Calculated properties

a parallel bilayer of CdI2-type ZnBr2 on GaSe in AbbA CaB stacking (stacking notation starts at the bottom, capitals mark anions, common in-plane lattice imposed on the layers) was studied in optB86b-vdW (remark: not checked against measurements; sensitive to the choice of valence shells), where its stacking energy ΔE referenced to AbbA BcA equals 1.13 meV per unit cell and its vdW gap d_vdW (atomic plane to atomic plane) equals 3.252 Å.